α-platinum dioxide [#164], isolated sheet, 2-layer slab by PBE0@PBE → electron affinity χ 4.76 eV
InGaSSe [#160], isolated sheet, 1 ML by PBE+D3(BJ) (remark: doubtful) → electron affinity χ 4.00 eV
Sn$_{2}$Ge$_{4}$Se$_{3}$Te$_{3}$ [#8], (010) facet, 6.3-Å-thick slab by HSE06@PBE → electron affinity χ 4.01 eV
Sc$_{2}$O$_{3}$ (scandium oxide) [#12], (100) facet, 11.3-Å-thick slab by PBE → electron affinity χ 2.56 eV
AlVC$_{2}$ [#186], (10$\bar{1}$0) facet, 8.6-Å-thick slab by LDA → electron affinity χ 5.37 eV
ordered Mg$_{0.5}$Cd$_{0.5}$Cl$_{2}$ [#12], isolated sheet, 1 ML by PBEsol+D3 → electron affinity χ 3.55 eV
BiAsSeTe2 [R3m], sheet, 3 layers by LDA (remark: doubtful) → electron affinity χ 4.83 eV
ordered GaP$_{0.4}$As$_{0.6}$ [#44], (100) facet, 7.9-Å-thick slab by WC → electron affinity χ 3.92 eV
AgBiPI [#160], (11$\bar{2}$0) facet, 8.1-Å-thick slab by PBEsol+D3(BJ) → electron affinity χ 4.20 eV
MgH$_{4}$ZnO$_{4}$ [#10], isolated sheet, 2-layer slab by LDA → electron affinity χ 0.82 eV
GeS (germanium monosulfide), isolated sheet by HSEsol → electron affinity χ 3.03 eV
monoclinic chromium(III) chloride, isolated sheet, 1 ML by HSE06 → electron affinity χ 4.43 eV
SiP (silicon phosphide), isolated sheet by PBE0@PBE → electron affinity χ 3.20 eV
ordered AlAs$_{0.25}$Sb$_{0.75}$ [#160], (11$\bar{2}$0) facet, 4.3-Å-thick slab by HSE06 → electron affinity χ 3.49 eV
Pt$_{3}$S$_{2}$Se$_{4}$ [#12], isolated sheet, 2-layer slab by PBE+D3(BJ) → electron affinity χ 4.60 eV
WMoSe$_{3}$Te [#12], isolated sheet, 2-layer slab by HSE06 → electron affinity χ 3.52 eV
SrCaH4, (010) film, about 14 Å thick (on the ordered crystal's own axes), with Br for the outermost H by SCAN → electron affinity χ 2.52 eV
Sn$_{2}$GeSeTe$_{2}$ [#156], (11$\bar{2}$0) facet, 4.3-Å-thick slab by HSE06@PBE → electron affinity χ 3.70 eV
AlN (aluminum nitride), (10$\bar{1}$0) facet, 8.1-Å-thick slab by PBE → electron affinity χ 3.10 eV [measured: AlN (P63mc): electron affinity 1.9 eV]
HfTiO4 [P21], (001) surface, 15.1 Å film by PBE → electron affinity χ 1.78 eV
Tl$_{2}$Ti$_{2}$AsPSe$_{10}$ [#8], isolated sheet, 2-layer slab by r2SCAN+rVV10 → electron affinity χ 4.86 eV
HgSiN2 [P3m1], (11-20) surface, 4.7 Å film by LDA (remark: doubtful: the cells may differ in a second way, such as a distortion that only some of them made, so their differences needn't come from the stated change) → electron affinity χ 5.30 eV
chalcopyrite zinc tin phosphide [#122], (110) facet, 6.0-Å-thick slab by PBE0@PBE → electron affinity χ 4.66 eV [measured: ZnSnP2 (chalcopyrite, I-42d): electron affinity 4.25 eV]
BAlN2 [Pmn21], (010) surface, 15.1 Å film by RPBE → electron affinity χ 4.49 eV
MgV$_{2}$O$_{6}$ (magnesium metavanadate) [#12], (010) facet, 3.5-Å-thick slab by LAK → electron affinity χ 4.96 eV
h-magnesium oxide [#194], (11$\bar{2}$0) facet, 7.0-Å-thick slab by HSE06@PBE → electron affinity χ 2.09 eV [measured: MgO (Fm-3m): electron affinity 0.85 eV]
GaAlSb2 [P-4m2], (100) surface, 19.6 Å film by HSE06@PBE → electron affinity χ 3.79 eV
CaZn$_{2}$AsSb [#156], (11$\bar{2}$0) facet, 8.5-Å-thick slab by r²SCAN → electron affinity χ 3.20 eV
Pb4TeSSe2 [I4/mmm], (100) slab, film thickness 12.3 Å by PBEsol → electron affinity χ 3.68 eV
Janus PtSSe [P3m1], sheet, 1 layer by LDA (remark: doubtful) → electron affinity χ 5.06 eV
ordered Sc$_{0.8}$In$_{0.2}$N [#71], (010) facet, 9.0-Å-thick slab by HSE06 → electron affinity χ 2.57 eV
AuGaO3 [Cc], (010) surface, 18.8 Å film by HSE06@PBE → electron affinity χ 4.57 eV